First-principles data

Compound & Symmetry & Functional & Formation energy [eV per atom] \\
\hline
CaLa$_{2}$In$_{3}$ & #164 & r2SCAN & -0.62 \\